Computed values

When triclinic In16AgGe16Te47 in No. 1 is calculated with r2SCAN+rVV10, the shear modulus is 15 GPa and the Young's modulus of elasticity is 37 GPa.
When MgSnP2 in I-42d is calculated with r2SCAN, the net magnetization is 0.00 Bohr magnetons per atom.
We ran HSE06 on BaMgO2 in Pnma and found that its calculated smallest direct gap is 4.43 eV and its calculated SOC-corrected band gap is 4.42 eV.
When orthorhombic AlCdSbTe in No. 31 is calculated with r2SCAN+rVV10, the calculated energy band gap is 1.54 eV.
We ran r2SCAN on rhombohedral AlCdAsTe in No. 160 and found that its r2SCAN electronic dielectric constant is 8.65.
When the (201) monoclinic calcium vanadium oxide Ca3V2O8 surface in No. 12 is calculated with r2SCAN, the H2O adsorption energy at a metal or metalloid cation site is -1.00 eV, the NH3 adsorption energy at a metal or metalloid cation site is -0.93 eV and the adsorption energy difference (H2O minus NH3) at a metal or metalloid cation site is -0.06 eV.
When the (20-1) monoclinic intermetallic Ag3CdIn surface in No. 11 is calculated with r2SCAN, the surface energy per unit area is 0.72 J/m².
We ran r2SCAN on tetragonal Th2CN in No. 123 (no spin) and found that its mass density is 11.06 g cm⁻³, its E_coh is 7.17 eV atom⁻¹ and its N(EF) is 0.413 per eV per atom.
When the (021) orthorhombic intermetallic La3Pd2Cu3 surface in No. 63 is calculated with r2SCAN, the work function is 2.92 eV.
When a Cl interstitial (Cl_{i}) in orthorhombic barium aluminum oxide BaAl4O7 in No. 62 is calculated with r2SCAN, against HSE06's band edges, the EC − ED is 3.78 eV, the acceptor charge transition level referenced to the VBM is 2.25 eV and the ionization energy of the deepest defect level, measured from the nearer band edge is 2.25 eV.
We ran r2SCAN, harmonic on orthorhombic niobium nickel boride NbNiB3 in No. 63 and found that its lowest Γ-point optical phonon frequency (r2SCAN, negative if imaginary) is 127 cm⁻¹, its highest zone-centre mode frequency from r²SCAN, neglecting LO–TO splitting is 834 cm⁻¹, its minimum r2SCAN phonon frequency at cell-doubling zone-boundary points (negative if imaginary) is 45 cm⁻¹, its wavenumber of the largest imaginary mode at the r²SCAN level (written as negative, 0 if absent) is 0 cm⁻¹, its ω_max (r2SCAN) is 847 cm⁻¹ and its mean phonon wavenumber at the r²SCAN level is 438 cm⁻¹.
When the (0001) surface of Ni2Sn in P63/mmc (no spin) is calculated with r2SCAN (remark: perhaps lowered by a distortion), the surface energy per unit area is 1.14 J/m².
We ran r2SCAN on hexagonal barium zinc silicide Ba2Zn6Si3 in No. 189 and found that its mass density is 5.46 g cm⁻³, its formation energy with respect to competing phases is 49 meV/atom, its E_coh is 2.73 eV atom⁻¹ and its N(EF) is 0.24 per eV per atom.
When hexagonal intermetallic RuIr in No. 187 is calculated with r2SCAN, the net magnetization is 0.00 Bohr magnetons per atom.
When monoclinic calcium titanium oxide Ca2Ti3O8 in No. 12 is calculated with HSEsol, the V/N is 12.0 Å³/atom.
We ran r2SCAN on cubic GeSb4Se8 in No. 216 (temperature: 300, carriers: electrons, doping: 19) and found that its AMSET n-type PF_best/PF_worst at room temperature and the optimal doping for the best axis is 1.0, its maximum n-type thermoelectric figure of merit at room temperature for an assumed κL is 0.65, its electron deformation potential is 1.6 eV and its ion-clamped dielectric constant passed to AMSET is 12.2.
We ran r2SCANh on monoclinic TiMg16Ge7Si8N32 in No. 8 and found that its calculated SOC-corrected band gap is 3.99 eV, its mass density is 3.79 g cm⁻³ and its formation energy with respect to competing phases is 62 meV/atom.
We ran r2SCAN on Ba5Ru2O10 in P63/mmc and found that its B0 is 89 GPa.
When MgAl2SnN4 in I-42m is calculated with DD-r2SCANH with spin-orbit coupling, the smallest vertical gap relative to the band gap Eg, both from DD-r2SCANH is 0.00 eV.
When cubic V2SiO4 in No. 227 is calculated with r2SCAN+U, the mass density is 4.61 g cm⁻³ and the formation energy with respect to competing phases is -43 meV/atom.
When triclinic hafnium zirconium tantalum nitride Hf27Zr26TaN54 in No. 2 is calculated with r2SCAN, the net magnetization is 0.00 Bohr magnetons per atom.
When PbTeSe3 in Pnma is calculated with r2SCANh, the calculated smallest direct gap is 0.90 eV, the calculated SOC-corrected band gap is 0.69 eV, the mass density is 6.59 g cm⁻³ and the formation energy with respect to competing phases is 32 meV/atom.
When trigonal hafnium fluoride Hf8F in No. 164 (no spin) is calculated with r2SCAN, the ΔEf is -0.45 eV atom⁻¹.
We ran r2SCAN+rVV10 on CsBiGeS4 in P21/c and found that its shear modulus is 13 GPa and its Young's modulus of elasticity is 33 GPa.
When the (0001) surface of Gd3Fe2Ni7 in R-3m is calculated with r2SCAN, the H2O adsorption energy (r2SCAN) is -0.88 eV, the NH3 adsorption energy (r2SCAN) is -0.93 eV and the r²SCAN relative adsorption energy ΔΔE_ads(H2O − NH3) is 0.055 eV.
We ran QSGW with the vertex on tetragonal Ga2SiTe in No. 122 and found that its fundamental gap from vertex-corrected quasiparticle self-consistent GW is 1.61 eV and its minimum direct band gap from QSGW with vertex corrections is 1.73 eV.
We ran r2SCAN+rVV10 on In5As3Se3 in Pmm2 and found that its shear modulus is 17 GPa and its Young's modulus of elasticity is 45 GPa.
When monoclinic intermetallic Er2Zr3Sn4 in No. 14 is calculated with r2SCAN, the V/N is 24.4 Å³/atom.
When Ag on Sr's site in Sr3MoO6 in R-3 is calculated with the study of a defect (r2SCAN, against HSE06's band edges), the defect formation energy (DFE) with EF at the center of the band gap, under defect-favoring growth conditions is 1.91 eV.
When LiAu3Ga in P21/m (no spin) is calculated with r2SCAN, the ΔEf is -0.34 eV atom⁻¹.
We ran r2SCAN on the (010) monoclinic Zn16Mg7GeS24 surface in No. 6 and found that its surface energy per unit area is 0.43 J/m².
When triclinic yttrium nickel manganese oxide Y4NiMn3O12 in No. 2 is calculated with r2SCAN+U, the B0 is 184 GPa.